Relaxed structures from a DFT study of Al(N(CH3)2)3 adsorbed on Al-terminated θ-CuAl2(001) precovered with 8.2 Cl per nm²

They can include metastable forms and reference structures, such as a clean host or a free molecule. Learned potentials proposed many of the starting structures, and made any amorphous part.

A slab (Al80Cl15Cu30), relaxed in rev-vdW-DF2 with the first 60 atoms held:
125
Lattice="13.5152 0 0 0 13.5152 0 0 0 22.5" pbc="T T F"
Al 2.275 0.068 6
Al 5.474 0.428 6
Al 13.447 2.275 6
Al 3.131 2.635 6
Al 7.681 2.771 6
Al 10.88 3.131 6
Al 5.338 4.978 6
Al 8.537 5.338 6
Al 13.087 5.474 6
Al 2.771 5.834 6
Al 10.744 7.681 6
Al 0.428 8.041 6
Al 4.978 8.177 6
Al 8.177 8.537 6
Al 2.635 10.384 6
Al 5.834 10.744 6
Al 10.384 10.88 6
Al 0.068 11.24 6
Al 8.041 13.087 6
Al 11.24 13.447 6
Cu 0 0 7.218
Cu 9.461 1.352 7.218
Cu 5.406 2.703 7.218
Cu 1.352 4.055 7.218
Cu 10.812 5.406 7.218
Cu 6.758 6.758 7.218
Cu 2.703 8.109 7.218
Cu 12.164 9.461 7.218
Cu 8.109 10.812 7.218
Cu 4.055 12.164 7.218
Al 3.987 0.924 8.435
Al 7.186 1.284 8.435
Al 11.736 1.419 8.435
Al 1.419 1.779 8.435
Al 9.393 3.627 8.435
Al 12.591 3.987 8.435
Al 3.627 4.122 8.435
Al 6.826 4.482 8.435
Al 1.284 6.33 8.435
Al 4.482 6.69 8.435
Al 9.033 6.826 8.435
Al 12.232 7.186 8.435
Al 6.69 9.033 8.435
Al 9.889 9.393 8.435
Al 0.924 9.529 8.435
Al 4.122 9.889 8.435
Al 12.096 11.736 8.435
Al 1.779 12.096 8.435
Al 6.33 12.232 8.435
Al 9.529 12.591 8.435
Cu 0 0 9.653
Cu 9.461 1.352 9.653
Cu 5.406 2.703 9.653
Cu 1.352 4.055 9.653
Cu 10.812 5.406 9.653
Cu 6.758 6.758 9.653
Cu 2.703 8.109 9.653
Cu 12.164 9.461 9.653
Cu 8.109 10.812 9.653
Cu 4.055 12.164 9.653
Al 10.996 3.085 10.718
Al 2.858 5.802 10.676
Al 13.109 5.547 10.755
Al 10.675 7.703 10.836
Al 0.392 7.993 10.78
Al 2.623 10.403 10.846
Al 5.807 10.731 10.8
Al 10.365 10.864 10.844
Al 2.293 0.05 10.86
Al 5.469 0.444 10.922
Al 13.5 2.233 10.895
Al 3.149 2.632 10.889
Al 7.682 2.797 10.862
Al 5.353 4.981 10.851
Al 8.521 5.372 10.898
Al 4.975 8.161 10.892
Al 8.124 8.533 10.909
Al 0.066 11.261 10.864
Al 8.015 13.107 10.882
Al 11.265 13.395 10.858
Cu 1.32 4.071 12.038
Cu 2.664 8.113 12.02
Cu 9.531 1.353 12.097
Cu 10.807 5.476 12.078
Cu 8.044 10.813 12.143
Cu 0.084 0.012 12.189
Cu 5.42 2.819 12.154
Cu 6.691 6.685 12.177
Cu 12.118 9.428 12.165
Cu 4.02 12.114 12.213
Al 9.427 3.635 12.87
Al 12.553 4.012 12.885
Al 0.907 9.547 12.89
Al 1.56 6.243 13.034
Al 4.111 0.925 13.231
Al 7.18 1.244 13.244
Al 1.615 1.895 13.207
Al 4.142 9.688 13.197
Al 12.008 11.759 13.164
Al 9.421 12.585 13.187
Al 3.483 4.166 13.323
Al 4.332 6.754 13.344
Al 8.958 7.013 13.309
Al 6.75 8.928 13.286
Al 11.665 1.029 13.415
Al 11.857 7.269 13.4
Al 9.922 9.683 13.373
Al 6.079 11.554 13.507
Al 6.33 4.657 13.59
Al 1.981 12.652 13.635
Cl 12.162 2.92 14.845
Cl 8.376 3.894 14.827
Cl 0.251 6.74 14.82
Cl 1.216 10.494 14.85
Cl 8.457 0.068 15.021
Cl 5.51 1.192 15.037
Cl 2.444 3.224 15.177
Cl 10.548 6.791 15.235
Cl 7.549 8.063 15.211
Cl 4.047 8.205 15.169
Cl 12.004 13.166 15.251
Cl 10.195 10.274 15.461
Cl 5.487 4.978 15.604
Cl 5.927 11.367 15.648
Cl 2.273 13.344 15.689

A slab (Al80Cl15Cu30), relaxed in rev-vdW-DF2 with the first 60 atoms held:
125
Lattice="13.5152 0 0 0 13.5152 0 0 0 22.5" pbc="T T F"
Al 2.275 0.068 6
Al 5.474 0.428 6
Al 13.447 2.275 6
Al 3.131 2.635 6
Al 7.681 2.771 6
Al 10.88 3.131 6
Al 5.338 4.978 6
Al 8.537 5.338 6
Al 13.087 5.474 6
Al 2.771 5.834 6
Al 10.744 7.681 6
Al 0.428 8.041 6
Al 4.978 8.177 6
Al 8.177 8.537 6
Al 2.635 10.384 6
Al 5.834 10.744 6
Al 10.384 10.88 6
Al 0.068 11.24 6
Al 8.041 13.087 6
Al 11.24 13.447 6
Cu 0 0 7.218
Cu 9.461 1.352 7.218
Cu 5.406 2.703 7.218
Cu 1.352 4.055 7.218
Cu 10.812 5.406 7.218
Cu 6.758 6.758 7.218
Cu 2.703 8.109 7.218
Cu 12.164 9.461 7.218
Cu 8.109 10.812 7.218
Cu 4.055 12.164 7.218
Al 3.987 0.924 8.435
Al 7.186 1.284 8.435
Al 11.736 1.419 8.435
Al 1.419 1.779 8.435
Al 9.393 3.627 8.435
Al 12.591 3.987 8.435
Al 3.627 4.122 8.435
Al 6.826 4.482 8.435
Al 1.284 6.33 8.435
Al 4.482 6.69 8.435
Al 9.033 6.826 8.435
Al 12.232 7.186 8.435
Al 6.69 9.033 8.435
Al 9.889 9.393 8.435
Al 0.924 9.529 8.435
Al 4.122 9.889 8.435
Al 12.096 11.736 8.435
Al 1.779 12.096 8.435
Al 6.33 12.232 8.435
Al 9.529 12.591 8.435
Cu 0 0 9.653
Cu 9.461 1.352 9.653
Cu 5.406 2.703 9.653
Cu 1.352 4.055 9.653
Cu 10.812 5.406 9.653
Cu 6.758 6.758 9.653
Cu 2.703 8.109 9.653
Cu 12.164 9.461 9.653
Cu 8.109 10.812 9.653
Cu 4.055 12.164 9.653
Al 10.974 3.063 10.736
Al 2.872 5.81 10.679
Al 2.296 0.108 10.803
Al 8.506 5.32 10.848
Al 13.1 5.549 10.764
Al 10.667 7.69 10.837
Al 0.406 7.989 10.777
Al 0.16 11.239 10.759
Al 7.98 13.096 10.789
Al 11.246 13.373 10.826
Al 5.427 0.455 10.892
Al 13.494 2.24 10.882
Al 3.138 2.671 10.892
Al 7.646 2.751 10.87
Al 5.37 4.992 10.869
Al 4.994 8.179 10.94
Al 8.137 8.545 10.86
Al 2.68 10.399 10.873
Al 5.807 10.755 10.91
Al 10.364 10.847 10.913
Cu 1.303 4.095 12.041
Cu 2.698 8.163 12.04
Cu 0.097 0.031 12.134
Cu 10.801 5.416 12.058
Cu 12.128 9.375 12.147
Cu 9.416 1.259 12.154
Cu 5.365 2.843 12.154
Cu 6.717 6.698 12.209
Cu 8.087 10.847 12.175
Cu 3.946 12.19 12.16
Al 9.384 3.591 12.854
Al 12.55 3.988 12.896
Al 0.908 9.57 12.883
Al 1.474 6.317 12.975
Al 12.158 11.694 12.999
Al 6.934 1.245 13.201
Al 1.596 1.934 13.232
Al 9.017 6.908 13.166
Al 4.083 0.98 13.291
Al 11.612 1.084 13.256
Al 3.455 4.221 13.316
Al 4.339 6.776 13.326
Al 4.228 9.856 13.307
Al 6.163 12.13 13.277
Al 11.813 7.219 13.409
Al 6.961 8.928 13.356
Al 9.883 9.553 13.353
Al 8.775 12.811 13.546
Al 6.305 4.664 13.611
Al 1.932 12.696 13.613
Cl 12.149 2.793 14.831
Cl 8.321 3.791 14.803
Cl 0.163 6.724 14.82
Cl 1.268 10.499 14.848
Cl 11.79 12.942 14.924
Cl 4.014 8.182 15.134
Cl 5.399 1.221 15.187
Cl 2.424 3.322 15.187
Cl 10.353 6.653 15.178
Cl 5.245 11.212 15.163
Cl 7.391 8.521 15.444
Cl 10.524 10.038 15.37
Cl 5.519 5.042 15.627
Cl 8.567 13.011 15.686
Cl 1.958 13.468 15.67

A slab (Al80Cl15Cu30), relaxed in rev-vdW-DF2 with the first 60 atoms held:
125
Lattice="13.5152 0 0 0 13.5152 0 0 0 22.5" pbc="T T F"
Al 2.275 0.068 6
Al 5.474 0.428 6
Al 13.447 2.275 6
Al 3.131 2.635 6
Al 7.681 2.771 6
Al 10.88 3.131 6
Al 5.338 4.978 6
Al 8.537 5.338 6
Al 13.087 5.474 6
Al 2.771 5.834 6
Al 10.744 7.681 6
Al 0.428 8.041 6
Al 4.978 8.177 6
Al 8.177 8.537 6
Al 2.635 10.384 6
Al 5.834 10.744 6
Al 10.384 10.88 6
Al 0.068 11.24 6
Al 8.041 13.087 6
Al 11.24 13.447 6
Cu 0 0 7.218
Cu 9.461 1.352 7.218
Cu 5.406 2.703 7.218
Cu 1.352 4.055 7.218
Cu 10.812 5.406 7.218
Cu 6.758 6.758 7.218
Cu 2.703 8.109 7.218
Cu 12.164 9.461 7.218
Cu 8.109 10.812 7.218
Cu 4.055 12.164 7.218
Al 3.987 0.924 8.435
Al 7.186 1.284 8.435
Al 11.736 1.419 8.435
Al 1.419 1.779 8.435
Al 9.393 3.627 8.435
Al 12.591 3.987 8.435
Al 3.627 4.122 8.435
Al 6.826 4.482 8.435
Al 1.284 6.33 8.435
Al 4.482 6.69 8.435
Al 9.033 6.826 8.435
Al 12.232 7.186 8.435
Al 6.69 9.033 8.435
Al 9.889 9.393 8.435
Al 0.924 9.529 8.435
Al 4.122 9.889 8.435
Al 12.096 11.736 8.435
Al 1.779 12.096 8.435
Al 6.33 12.232 8.435
Al 9.529 12.591 8.435
Cu 0 0 9.653
Cu 9.461 1.352 9.653
Cu 5.406 2.703 9.653
Cu 1.352 4.055 9.653
Cu 10.812 5.406 9.653
Cu 6.758 6.758 9.653
Cu 2.703 8.109 9.653
Cu 12.164 9.461 9.653
Cu 8.109 10.812 9.653
Cu 4.055 12.164 9.653
Al 5.513 0.431 10.71
Al 8.274 8.52 10.697
Al 8.004 13.118 10.739
Al 13.422 2.25 10.805
Al 3.153 2.58 10.809
Al 7.684 2.81 10.801
Al 5.317 4.972 10.834
Al 10.761 7.667 10.823
Al 5.02 8.31 10.777
Al 2.591 10.416 10.834
Al 0.028 11.226 10.808
Al 2.28 0.093 10.923
Al 10.894 3.149 10.875
Al 8.542 5.365 10.878
Al 2.748 5.78 10.881
Al 0.396 7.979 10.879
Al 11.202 13.418 10.854
Al 13.067 5.387 11.002
Al 5.847 10.817 10.968
Al 10.358 10.874 10.974
Cu 9.396 1.418 12.049
Cu 6.716 6.771 12.028
Cu 5.474 2.776 12.108
Cu 2.733 8.123 12.088
Cu 8.088 10.91 12.142
Cu 4.095 12.191 12.14
Cu 1.368 3.917 12.168
Cu 10.765 5.445 12.166
Cu 12.059 9.424 12.2
Cu 13.472 13.45 12.168
Al 4.455 6.644 12.906
Al 6.876 8.977 13.009
Al 4.535 0.812 13.199
Al 11.56 1.304 13.208
Al 6.977 4.549 13.159
Al 1.18 6.306 13.218
Al 0.877 9.389 13.175
Al 1.805 11.996 13.164
Al 9.17 12.816 13.235
Al 3.489 3.575 13.35
Al 9.444 3.586 13.264
Al 8.813 6.851 13.338
Al 7.266 1.507 13.393
Al 9.707 9.503 13.445
Al 3.832 9.993 13.352
Al 6.376 12.3 13.426
Al 0.622 1.919 13.51
Al 12.327 4.009 13.504
Al 11.493 7.381 13.516
Al 12.648 11.474 13.491
Cl 4.031 5.339 14.82
Cl 5.434 8.981 14.808
Cl 10.552 13.459 14.94
Cl 3.65 1.832 15.024
Cl 1.101 8.016 15.007
Cl 0.193 5.036 15.063
Cl 7.788 5.832 15.177
Cl 2.87 11.142 15.177
Cl 10.593 3.615 15.254
Cl 9.464 10.308 15.44
Cl 7.386 2.15 15.481
Cl 0.479 1.486 15.627
Cl 12.896 11.223 15.611
Cl 6.269 12.108 15.575
Cl 11.316 7.305 15.654

A slab (Al80Cl15Cu30), relaxed in rev-vdW-DF2 with the first 60 atoms held:
125
Lattice="13.5152 0 0 0 13.5152 0 0 0 22.5" pbc="T T F"
Al 2.275 0.068 6
Al 5.474 0.428 6
Al 13.447 2.275 6
Al 3.131 2.635 6
Al 7.681 2.771 6
Al 10.88 3.131 6
Al 5.338 4.978 6
Al 8.537 5.338 6
Al 13.087 5.474 6
Al 2.771 5.834 6
Al 10.744 7.681 6
Al 0.428 8.041 6
Al 4.978 8.177 6
Al 8.177 8.537 6
Al 2.635 10.384 6
Al 5.834 10.744 6
Al 10.384 10.88 6
Al 0.068 11.24 6
Al 8.041 13.087 6
Al 11.24 13.447 6
Cu 0 0 7.218
Cu 9.461 1.352 7.218
Cu 5.406 2.703 7.218
Cu 1.352 4.055 7.218
Cu 10.812 5.406 7.218
Cu 6.758 6.758 7.218
Cu 2.703 8.109 7.218
Cu 12.164 9.461 7.218
Cu 8.109 10.812 7.218
Cu 4.055 12.164 7.218
Al 3.987 0.924 8.435
Al 7.186 1.284 8.435
Al 11.736 1.419 8.435
Al 1.419 1.779 8.435
Al 9.393 3.627 8.435
Al 12.591 3.987 8.435
Al 3.627 4.122 8.435
Al 6.826 4.482 8.435
Al 1.284 6.33 8.435
Al 4.482 6.69 8.435
Al 9.033 6.826 8.435
Al 12.232 7.186 8.435
Al 6.69 9.033 8.435
Al 9.889 9.393 8.435
Al 0.924 9.529 8.435
Al 4.122 9.889 8.435
Al 12.096 11.736 8.435
Al 1.779 12.096 8.435
Al 6.33 12.232 8.435
Al 9.529 12.591 8.435
Cu 0 0 9.653
Cu 9.461 1.352 9.653
Cu 5.406 2.703 9.653
Cu 1.352 4.055 9.653
Cu 10.812 5.406 9.653
Cu 6.758 6.758 9.653
Cu 2.703 8.109 9.653
Cu 12.164 9.461 9.653
Cu 8.109 10.812 9.653
Cu 4.055 12.164 9.653
Al 10.993 3.066 10.734
Al 2.885 5.803 10.662
Al 7.681 2.804 10.827
Al 13.118 5.542 10.77
Al 10.692 7.684 10.805
Al 0.416 7.98 10.774
Al 8.158 8.517 10.794
Al 2.596 10.435 10.832
Al 2.251 0.064 10.859
Al 5.458 0.44 10.884
Al 13.51 2.217 10.891
Al 3.131 2.627 10.879
Al 5.388 5.005 10.885
Al 8.526 5.345 10.858
Al 5.004 8.173 10.938
Al 5.803 10.741 10.922
Al 10.403 10.883 10.867
Al 0.033 11.272 10.882
Al 8.024 13.068 10.88
Al 11.267 13.442 10.878
Cu 1.336 4.075 12.031
Cu 10.838 5.418 12.046
Cu 2.703 8.157 12.029
Cu 5.385 2.84 12.134
Cu 12.17 9.353 12.096
Cu 8.109 10.74 12.107
Cu 9.47 1.302 12.175
Cu 6.756 6.721 12.245
Cu 4.006 12.185 12.16
Cu 0.009 0.004 12.295
Al 9.429 3.608 12.874
Al 12.582 3.96 12.865
Al 0.922 9.562 12.89
Al 1.565 6.273 12.998
Al 7.065 1.257 13.072
Al 1.601 1.914 13.242
Al 9.135 6.86 13.177
Al 11.937 11.62 13.207
Al 9.396 12.56 13.25
Al 4.131 0.966 13.253
Al 3.483 4.177 13.314
Al 4.37 6.742 13.281
Al 9.977 9.472 13.268
Al 4.115 9.862 13.26
Al 11.94 7.192 13.361
Al 6.402 12.033 13.365
Al 7.287 8.835 13.47
Al 11.546 0.861 13.632
Al 6.335 4.642 13.606
Al 1.996 12.695 13.645
Cl 12.187 3.096 14.845
Cl 8.378 3.911 14.818
Cl 0.261 6.715 14.821
Cl 1.276 10.461 14.865
Cl 5.6 1.137 15.078
Cl 4.142 8.138 15.081
Cl 5.158 11.105 15.067
Cl 2.455 3.235 15.181
Cl 10.512 6.792 15.203
Cl 10.954 10.305 15.178
Cl 8.161 12.549 15.161
Cl 5.494 4.956 15.615
Cl 7.513 8.717 15.613
Cl 11.497 0.133 15.69
Cl 2.196 13.366 15.717

A slab (Al81C6Cl15Cu30H18N3), relaxed in rev-vdW-DF2 with the first 60 atoms held:
153
Lattice="13.5152 0 0 0 13.5152 0 0 0 27.5" pbc="T T F"
Al 2.275 0.068 6
Al 5.474 0.428 6
Al 13.447 2.275 6
Al 3.131 2.635 6
Al 7.681 2.771 6
Al 10.88 3.131 6
Al 5.338 4.978 6
Al 8.537 5.338 6
Al 13.087 5.474 6
Al 2.771 5.834 6
Al 10.744 7.681 6
Al 0.428 8.041 6
Al 4.978 8.177 6
Al 8.177 8.537 6
Al 2.635 10.384 6
Al 5.834 10.744 6
Al 10.384 10.88 6
Al 0.068 11.24 6
Al 8.041 13.087 6
Al 11.24 13.447 6
Cu 0 0 7.218
Cu 9.461 1.352 7.218
Cu 5.406 2.703 7.218
Cu 1.352 4.055 7.218
Cu 10.812 5.406 7.218
Cu 6.758 6.758 7.218
Cu 2.703 8.109 7.218
Cu 12.164 9.461 7.218
Cu 8.109 10.812 7.218
Cu 4.055 12.164 7.218
Al 3.987 0.924 8.435
Al 7.186 1.284 8.435
Al 11.736 1.419 8.435
Al 1.419 1.779 8.435
Al 9.393 3.627 8.435
Al 12.591 3.987 8.435
Al 3.627 4.122 8.435
Al 6.826 4.482 8.435
Al 1.284 6.33 8.435
Al 4.482 6.69 8.435
Al 9.033 6.826 8.435
Al 12.232 7.186 8.435
Al 6.69 9.033 8.435
Al 9.889 9.393 8.435
Al 0.924 9.529 8.435
Al 4.122 9.889 8.435
Al 12.096 11.736 8.435
Al 1.779 12.096 8.435
Al 6.33 12.232 8.435
Al 9.529 12.591 8.435
Cu 0 0 9.653
Cu 9.461 1.352 9.653
Cu 5.406 2.703 9.653
Cu 1.352 4.055 9.653
Cu 10.812 5.406 9.653
Cu 6.758 6.758 9.653
Cu 2.703 8.109 9.653
Cu 12.164 9.461 9.653
Cu 8.109 10.812 9.653
Cu 4.055 12.164 9.653
Al 10.993 3.085 10.722
Al 2.861 5.801 10.679
Al 2.293 0.053 10.837
Al 5.357 4.985 10.85
Al 13.107 5.544 10.757
Al 10.675 7.701 10.834
Al 0.39 7.99 10.783
Al 2.628 10.408 10.838
Al 5.808 10.728 10.796
Al 11.261 13.39 10.849
Al 5.479 0.442 10.914
Al 13.494 2.233 10.893
Al 3.151 2.636 10.891
Al 7.684 2.805 10.851
Al 8.523 5.377 10.897
Al 4.976 8.159 10.889
Al 8.124 8.531 10.91
Al 10.361 10.853 10.85
Al 0.067 11.265 10.851
Al 8.019 13.102 10.882
Cu 1.317 4.07 12.043
Cu 2.662 8.117 12.02
Cu 9.527 1.349 12.099
Cu 10.805 5.475 12.081
Cu 8.044 10.806 12.149
Cu 0.083 0.011 12.191
Cu 5.425 2.826 12.151
Cu 6.692 6.685 12.184
Cu 12.12 9.422 12.166
Cu 4.03 12.117 12.21
Al 9.42 3.634 12.868
Al 12.549 4.009 12.888
Al 0.917 9.581 12.862
Al 1.522 6.258 13.015
Al 11.994 11.753 13.134
Al 4.12 0.937 13.209
Al 7.193 1.25 13.227
Al 1.617 1.889 13.186
Al 4.152 9.688 13.181
Al 9.416 12.581 13.195
Al 3.478 4.175 13.324
Al 4.321 6.757 13.337
Al 8.96 7.01 13.312
Al 6.758 8.921 13.3
Al 11.66 1.022 13.409
Al 11.833 7.271 13.418
Al 9.92 9.66 13.381
Al 6.082 11.552 13.507
Al 6.311 4.665 13.606
Al 2.011 12.69 13.626
Cl 12.163 2.914 14.85
Cl 8.378 3.878 14.828
Cl 0.253 6.769 14.83
Cl 1.24 10.608 14.802
Cl 8.463 0.033 15.043
Cl 5.532 1.2 15.023
Cl 2.452 3.236 15.191
Cl 7.532 8.077 15.24
Cl 4.025 8.202 15.174
Cl 10.544 6.762 15.262
Cl 12.003 13.157 15.257
Cl 10.211 10.255 15.472
Cl 5.505 4.965 15.639
Cl 5.874 11.37 15.655
Cl 2.381 13.374 15.802
H 13.498 0.793 17.214
H 1.216 9.119 17.174
H 12.791 10.576 17.383
H 2.82 9.706 17.674
H 0.73 2.312 17.77
H 5.713 13.302 17.842
H 4.31 0.885 17.945
C 1.759 9.685 17.959
C 0.359 1.318 18.101
N 1.223 11.023 18.106
Al 2.195 12.552 18.157
C 13.296 11.021 18.265
H 12.913 12.042 18.402
C 4.828 0.055 18.45
N 3.945 12.433 18.627
H 5.431 10.917 18.653
N 1.391 0.554 18.765
H 13.014 1.507 18.777
H 1.659 9.098 18.895
H 12.987 10.424 19.146
C 4.608 11.323 19.276
H 5.202 0.431 19.425
H 3.905 10.508 19.49
H 2.354 2.21 19.693
C 1.897 1.229 19.944
H 5.061 11.638 20.238
H 2.661 0.62 20.446
H 1.083 1.431 20.668

A slab (Al81C6Cl15Cu30H18N3), relaxed in rev-vdW-DF2 with the first 60 atoms held:
153
Lattice="13.5152 0 0 0 13.5152 0 0 0 27.5" pbc="T T F"
Al 2.275 0.068 6
Al 5.474 0.428 6
Al 13.447 2.275 6
Al 3.131 2.635 6
Al 7.681 2.771 6
Al 10.88 3.131 6
Al 5.338 4.978 6
Al 8.537 5.338 6
Al 13.087 5.474 6
Al 2.771 5.834 6
Al 10.744 7.681 6
Al 0.428 8.041 6
Al 4.978 8.177 6
Al 8.177 8.537 6
Al 2.635 10.384 6
Al 5.834 10.744 6
Al 10.384 10.88 6
Al 0.068 11.24 6
Al 8.041 13.087 6
Al 11.24 13.447 6
Cu 0 0 7.218
Cu 9.461 1.352 7.218
Cu 5.406 2.703 7.218
Cu 1.352 4.055 7.218
Cu 10.812 5.406 7.218
Cu 6.758 6.758 7.218
Cu 2.703 8.109 7.218
Cu 12.164 9.461 7.218
Cu 8.109 10.812 7.218
Cu 4.055 12.164 7.218
Al 3.987 0.924 8.435
Al 7.186 1.284 8.435
Al 11.736 1.419 8.435
Al 1.419 1.779 8.435
Al 9.393 3.627 8.435
Al 12.591 3.987 8.435
Al 3.627 4.122 8.435
Al 6.826 4.482 8.435
Al 1.284 6.33 8.435
Al 4.482 6.69 8.435
Al 9.033 6.826 8.435
Al 12.232 7.186 8.435
Al 6.69 9.033 8.435
Al 9.889 9.393 8.435
Al 0.924 9.529 8.435
Al 4.122 9.889 8.435
Al 12.096 11.736 8.435
Al 1.779 12.096 8.435
Al 6.33 12.232 8.435
Al 9.529 12.591 8.435
Cu 0 0 9.653
Cu 9.461 1.352 9.653
Cu 5.406 2.703 9.653
Cu 1.352 4.055 9.653
Cu 10.812 5.406 9.653
Cu 6.758 6.758 9.653
Cu 2.703 8.109 9.653
Cu 12.164 9.461 9.653
Cu 8.109 10.812 9.653
Cu 4.055 12.164 9.653
Al 10.969 3.064 10.742
Al 2.876 5.81 10.678
Al 2.298 0.106 10.796
Al 8.505 5.323 10.847
Al 13.099 5.551 10.762
Al 10.665 7.692 10.835
Al 0.404 7.992 10.78
Al 0.16 11.24 10.755
Al 7.984 13.097 10.789
Al 11.246 13.373 10.826
Al 5.432 0.455 10.889
Al 13.487 2.242 10.879
Al 3.14 2.67 10.889
Al 7.647 2.754 10.867
Al 5.374 4.99 10.868
Al 4.994 8.175 10.933
Al 8.132 8.545 10.864
Al 2.679 10.399 10.868
Al 5.808 10.75 10.901
Al 10.361 10.848 10.914
Cu 1.3 4.097 12.042
Cu 2.699 8.163 12.036
Cu 0.104 0.031 12.139
Cu 10.799 5.419 12.062
Cu 9.422 1.263 12.155
Cu 5.367 2.843 12.157
Cu 6.712 6.695 12.216
Cu 12.125 9.379 12.151
Cu 8.083 10.843 12.176
Cu 3.949 12.188 12.153
Al 9.374 3.598 12.854
Al 12.549 3.99 12.899
Al 0.911 9.58 12.878
Al 1.461 6.324 12.964
Al 12.16 11.696 12.995
Al 6.946 1.251 13.199
Al 1.605 1.926 13.201
Al 9.016 6.908 13.167
Al 4.097 0.973 13.292
Al 11.616 1.079 13.26
Al 3.453 4.227 13.304
Al 4.331 6.787 13.332
Al 9.875 9.542 13.343
Al 4.239 9.851 13.289
Al 6.173 12.142 13.252
Al 11.807 7.224 13.412
Al 6.959 8.919 13.377
Al 8.784 12.812 13.545
Al 6.276 4.674 13.634
Al 1.954 12.715 13.623
Cl 12.151 2.792 14.836
Cl 8.323 3.803 14.807
Cl 0.172 6.775 14.815
Cl 1.307 10.46 14.852
Cl 11.815 12.928 14.936
Cl 5.268 11.226 15.143
Cl 5.409 1.22 15.191
Cl 2.438 3.254 15.162
Cl 10.383 6.662 15.203
Cl 3.989 8.165 15.16
Cl 10.43 10.062 15.375
Cl 7.355 8.486 15.473
Cl 5.52 5.017 15.674
Cl 8.582 13.067 15.685
Cl 2.006 13.404 15.712
H 1.426 5.197 16.884
H 12.848 10.765 17.044
H 12.79 8.991 17.171
H 2.943 6.039 17.28
H 5.17 9.78 17.57
C 1.971 5.725 17.689
H 12.801 6.049 17.748
C 12.959 9.914 17.744
H 3.674 10.72 17.811
N 1.207 6.86 18.174
H 5.275 7.439 18.318
Al 1.871 8.516 18.349
C 4.342 9.979 18.275
H 1.04 12.023 18.308
N 0.756 9.919 18.366
H 2.159 4.977 18.486
H 12.146 10.007 18.493
C 13.385 6.474 18.591
N 3.63 8.755 18.597
H 12.828 7.334 18.989
C 1.037 11.181 19.028
C 4.527 7.722 19.085
H 4.791 10.438 19.179
H 13.419 5.698 19.382
H 3.972 6.819 19.374
H 2.014 11.156 19.531
H 0.269 11.408 19.794
H 5.088 8.073 19.973
